With DFT-HSE06, we obtain for monoclinic ordered Ge6.5Si0.5C (Cm) (-1% [001] uniaxial strain) a computed electronic band gap of 0.00 eV.
Calculations on Ca2Pd4As3Sb (P-4m2) with WC (remark: doubtful: it includes the strain energy of another functional's geometry) yield a ΔHf of -0.72 eV per atom.